A substitutional calcium impurity at the barium site in barium disilicide (P6/mmm) (1 in 12) was studied in DFT-HSE06, where its electronic density of states near the Fermi level (within about 0.4 eV) equals 0.458 states/eV per atom.

Within DFT-HSE06, a substitutional lithium impurity at the magnesium site in intermetallic SrMg₂Rh (Cmcm) (1 in 16) is found to have an electronic density of states near the Fermi level (within about 0.4 eV) of 0.410 states/eV per atom.

Within DFT-r2SCAN, intermetallic BaSrZnAl (R3m) is found to have an electronic density of states near the Fermi level (within about 0.4 eV) of 0.890 states/eV per atom.

Within rMS-RPBEl, Mg substituting for Ag in Ca2Ag (I4/mmm) (1 in 9) is found to have an electronic density of states near the Fermi level (within about 0.4 eV) of 0.822 states/eV per atom.